With DFT-HSE06, we obtain for an O vacancy occupied by a single H atom in a-Ga$_2$O$_3$ (remark: a learned potential made the glass; not checked against measurements; leaves out levels buried in the valence band) a σ$_{sites}$ of the occupied KS defect level, charge -1 of 0.54 eV.

Calculations on cation-codoped polar orthorhombic ZrO$_2$ containing Zn (3.12% of cation sites) and W (3.12% of cation sites) (unstressed, one Zr$_{30}$ZnWO$_{64}$ special quasi-random structure, single-domain, long axis labelled 1, positive 3 along the polarization relative to the fluorite parent phase) with DFT (LDA) (remark: not checked against measurements) yield an elastic stiffness constant C$_{11}$ of 380 GPa, an elastic stiffness constant C$_{22}$ of 380 GPa, an elastic stiffness constant C$_{33}$ of 363 GPa, an elastic stiffness constant C$_{23}$ of 129 GPa, an elastic stiffness constant C$_{13}$ of 121 GPa and an elastic stiffness constant C$_{12}$ of 156 GPa.

Calculations on the boron–gallium neutral-atom pair in isolation (lowest electronic state found, relative to the separated-atom limit) with scalar-relativistic r2SCAN (remark: not checked against measurements) yield a pair potential V(r) at r = 0.8 Å of 66.93 eV, a pair potential V(r) at r = 0.9 Å of 42.79 eV, a pair potential V(r) at r = 1 Å of 27.83 eV, a pair potential V(r) at r = 1.1 Å of 18.04 eV, a pair potential V(r) at r = 1.2 Å of 11.24 eV and a pair potential V(r) at r = 1.3 Å of 6.442 eV.

With TASK, we obtain for H_i near the a-HfO$_2$/a-SiO$_2$ interface (2.3 Å inside a-SiO$_2$ from interface 2, coordinated by 1 O (q = +1) or 1 Si (q = -1)) (remark: one site in one model; includes a wider rearrangement of the stack; the H stays a proton, with its electrons on the stack's own atoms; not converged with the cell's size; its depth differs with its charge; the same calculation in HSE06 missed its lab check) an effective U for charge state 0 of -3.89 eV.

Calculations on Y$_3$Ge$_4$ (space group Cmcm, orthorhombic) (structure optimized with r2SCAN, axes chosen so that c > b > a) with r2SCAN + SOC + Boltzmann transport with a constant relaxation time (remark: the same calculation in r2SCAN missed its lab check on Hall coefficients for a constant mean free path) yield a low-field ordinary Hall constant at 295 K for a field applied along the a direction (positive if hole-like) of 7.17 ×10⁻¹⁰ m³/C, an ordinary R$_H$ (B ∥ b, B → 0, 295 K) of 12.0 ×10⁻¹⁰ m³/C, a low-field ordinary R$_H$ (295 K, H ∥ c) of 10.3 ×10⁻¹⁰ m³/C and an ordinary R$_H$ at 295 K (low-field limit, directional average, negative if electron-like) of 9.81 ×10⁻¹⁰ m³/C.

Calculations on N at the Ir(111)/β-Si$_3$N$_4$(0001) coincidence interface (interfacial solute density of one atom per 1.60 nm², 25:3 surface cells in coincidence at 30°, Si$_3$N$_4$ side strained by 3.2% and 3.2%) with RPBE (remark: the same calculation in r2SCAN missed its lab check; an idealized interface, with no sites tried inside the Si3N4) yield a Rice-Wang change in cleavage work per impurity atom (negative when embrittling), impurity left on the Ir side of the cleaved interface of -0.77 eV.

With r2SCAN with HSE06 band edges, we obtain for a Zn$_{\mathrm{Mg}}$ center in B1 MgO (under the most favourable growth conditions for the dopant, Δμ_Zn = 0 eV and Δμ_Mg = -2.66 eV relative to the elemental phases) (remark: not checked against measurements) a formation energy E$_f$ of the defect with charge 0 for a Fermi level at the top of the valence band of 0.18 eV and a formation energy with the Fermi level at midgap of 0.18 eV.

With r2SCAN-D4//PBE0-D3(BJ), we obtain for the gas-phase reaction [ZnMe(OEt)]2 → 2 ZnMe(OEt) (remark: not checked against measurements) a ΔH$_{diss}$ at 298 K of 149.3 kJ/mol.

Calculations on a Zn atom (bonded to 4 O; 3.81 Å from the defect) at an O vacancy holding two H (charge 0; as two H on metals; the missing O was bonded to 3 Ga; nearest metals Ga at 1.6 Å, Ga at 2.2 Å, Ga at 3.1 Å, Zn at 3.2 Å and Ga at 3.3 Å) in a-Ga-Zn-O (cation ratio Ga:Zn = 2:1) with DFT-r2SCAN (remark: not checked against measurements; a learned potential made the glass; with the core hole its sign may differ) yield a ΔE$_B$(Zn 1s, initial state) with respect to the pristine-film Zn average of -0.14 eV and a Zn 1s binding energy shift in the initial-state approximation, relative to the same atom without the defect of -0.04 eV.

Calculations on the reaction OH* + benzotriazole → C6H4N3* + H2O on methylated amorphous SiO$_2$ with 2.8 × 10¹⁴ Si-CH$_3$/cm² and 1.4 × 10¹⁴ OH/cm² (SiOCH model) (surface cell area 1.45 nm², p = 10 Pa) with transition-state theory on rev-vdW-DF2//r2SCAN+rVV10 (remark: this method missed its lab check on sticking probabilities; one patch of a glass that a learned potential made; the slab may have a lower form) yield a log10(net TOF / s⁻¹) at 150 °C, without competing reactions of -8.2, a log10(net TOF / s⁻¹) at 250 °C, without competing reactions of -7.0, a log10(net TOF / s⁻¹) at 350 °C, without competing reactions of -6.2 and a log10(net TOF / s⁻¹) at 450 °C, without competing reactions of -5.6.

Calculations on the gas-phase dissociation PCl2(OtBu)⁻ → PCl(OtBu) + Cl⁻ with ωB97M-V//ωB97X-D3(BJ) (remark: not checked against measurements) yield a 0 K dissociation energy of 0.85 eV.

Calculations on the gas-phase dissociative electron attachment e⁻ + PdCl2(PMe3) → PdCl(PMe3) + Cl⁻ with B2GP-PLYP-D3(BJ)//ωB97X-D3(BJ) (remark: not checked against measurements) yield a 0 K thermochemical limit for the reaction of -0.10 eV.

With r2SCAN+rVV10 with PBEsol's Born charges and ε∞, we obtain for rutile TiO$_2$ with 1 Ti replaced by Mg and 1 oxygen vacancy in a supercell of 8 formula units (fully strained single-domain (101) epilayer on RuO$_2$, lowest-energy configuration sampled, SG P1, axes as in ideal rutile, at 0 K and constant strain) (remark: this method missed its lab check; for one orientation of the dopants; r2SCAN+rVV10 missed a lab check of how strain shifts anatase's soft mode; undoped rutile TiO2 comes out much too soft) an out-of-plane induced polarization at 1 MV/cm (softer sense) of 6.71 μC/cm2 and an ESD (1 MV/cm, field normal to film, softer sense) of 3.34 J/cm³.

With PBE0-D3(BJ), we obtain for the gas-phase reaction SiH3N(C(CH3)(NCH(CH3)2))(CH(CH3)2) → SiHN(C(CH3)(NCH(CH3)2))(CH(CH3)2) + H2 a TS imaginary mode frequency (absolute value) of 1226 cm^-1, a shortest Si-H distance in the transition state (breaking bond) of 1.521 Å, a longest Si-H distance in the transition state (breaking bond) of 1.788 Å and a forming H–H bond length in the transition state of 1.191 Å.

Calculations on a shorted capacitor of wurtzite Al0.67Sc0.33N (0001) between Ti-ended TiN(111) electrodes (8 cation planes thick, ordered alloy with zigzag chains of the rarer cation, rock-salt TiN strained to fit the film, abrupt single-domain model, with 2/3 N added for each outermost cation at its top interface, at the top electrode) with r2SCAN+rVV10 (remark: this method missed its lab check; the electrode is strained by up to 5.6%; an electrode reconstructed; includes any change in the interface's bonding) yield a change in electron Schottky barrier height on polarization reversal (P away from minus toward the electrode) of 0.10 eV, an electron barrier for polarization away from the electrode minus that for polarization toward it, with the difference scaled to a thick film of 0.10 eV and an effective screening length of the metal–ferroelectric interface of 0.004 Å.

With r2SCAN + Kubo-Greenwood on PBEsol geometries, we obtain for randomly placed Si vacancies in PtSi (space group Pnma) (6.0 per 100 lattice sites, or 12% of the Si sites, atoms at rest, averaged over directions) (remark: not checked against measurements; the perfect host distorts too; part may come from the host's own distortion; a cell changed shape, which a film might not allow) a ρ$_{res}$ of 117 μΩ·cm and a concentration-normalised residual resistivity of the defects of 20 μΩ cm per % of sites.